{"formula": "CrTiN2", "sg": "R-3m", "xc": "Meep, on r²SCAN", "image contrast of the mask's dense lines [%]": 97.9, "mask ΔBF between two pitches [nm]": 5.6}
{"formula": "TbZnSn2", "sg": "P4/nmm", "xc": "Meep, on r²SCAN", "image contrast of the mask's dense lines [%]": 92.6, "mask ΔBF between two pitches [nm]": 14.0}
{"formula": "tetragonal Mn1 Zn8", "sg": "#139", "xc": "Meep, on r²SCAN", "image contrast of the mask's dense lines [%]": 94.0, "mask ΔBF between two pitches [nm]": 18.9}
{"formula": "tetragonal Hf5 Si4 V1", "sg": "#83", "xc": "Meep, on r²SCAN", "image contrast of the mask's dense lines [%]": 95.2, "mask ΔBF between two pitches [nm]": 5.3}
{"formula": "SrRhBi2", "sg": "Immm", "xc": "Meep, on r²SCAN+rVV10", "image contrast of the mask's dense lines [%]": 93.9, "mask ΔBF between two pitches [nm]": 10.3}
{"formula": "SC16 GaAs", "xc": "Meep, on r²SCAN", "image contrast of the mask's dense lines [%]": 91.7, "mask ΔBF between two pitches [nm]": 11.9}
{"formula": "tetragonal Bi1 Ga1 Sn1", "sg": "#107", "xc": "Meep, on r²SCAN+rVV10", "image contrast of the mask's dense lines [%]": 94.1, "mask ΔBF between two pitches [nm]": 19.4}
{"formula": "orthorhombic Ni4 Si4 Zr3", "sg": "#71", "xc": "Meep, on r²SCAN", "image contrast of the mask's dense lines [%]": 94.3, "mask ΔBF between two pitches [nm]": 6.6}
{"formula": "trigonal Al1 Si2 Tb1", "sg": "#164", "xc": "Meep, on r²SCAN", "image contrast of the mask's dense lines [%]": 92.1, "mask ΔBF between two pitches [nm]": 14.6}
{"formula": "orthorhombic B1 Fe1 Mo1", "sg": "#62", "xc": "Meep, on r²SCAN", "image contrast of the mask's dense lines [%]": 92.5, "mask ΔBF between two pitches [nm]": 7.8}
{"formula": "tetragonal Cs3 O4 Os1", "sg": "#139", "xc": "Meep, on r²SCAN with the gap of HSE06", "image contrast of the mask's dense lines [%]": 98.2, "mask ΔBF between two pitches [nm]": 6.3}
{"formula": "Sr2IrO4", "sg": "I41/acd", "xc": "Meep, on r²SCAN", "image contrast of the mask's dense lines [%]": 99.8, "mask ΔBF between two pitches [nm]": 15.3}
{"formula": "rhombohedral Ba2 Ni1 Zn1", "sg": "#160", "xc": "Meep, on r²SCAN+rVV10", "image contrast of the mask's dense lines [%]": 96.2, "mask ΔBF between two pitches [nm]": 14.7}
{"formula": "W2Mo3Si3", "sg": "Ibam", "xc": "Meep, on r²SCAN", "image contrast of the mask's dense lines [%]": 96.6, "mask ΔBF between two pitches [nm]": 5.6}
{"formula": "tetragonal Mg2 Ni2 Sn1", "sg": "#127", "xc": "Meep, on r²SCAN", "image contrast of the mask's dense lines [%]": 94.0, "mask ΔBF between two pitches [nm]": 12.1}
{"formula": "Pr4IrAl", "sg": "F-43m", "xc": "Meep, on r²SCAN", "image contrast of the mask's dense lines [%]": 92.9, "mask ΔBF between two pitches [nm]": 15.1}